GGA-PBE run on Ga3AlSb4 in Cm finished: average distance from Ga to its 4 nearest neighbors = 2.692 Å
DFT-LDA run on intermetallic W2Mo5 in C2/m, monoclinic, (1 0 0)-oriented surface, thickness t = 14.0 Å (remark: doubtful: it includes the strain energy of another functional's geometry) finished: surface energy per unit area = 3.9 J m⁻²
PET-OMAD-S+D3(BJ) (machine-learned potential) run on WSSe in R3m finished: average volume per atom = 18 Å^3/atom
GGA-PBEsol run on intermetallic Lu4IrCuZn2 in R-3m, rhombohedral, (10-10)-oriented surface, thickness t = 5.5 Å finished: calculated energy gap = 0.0 eV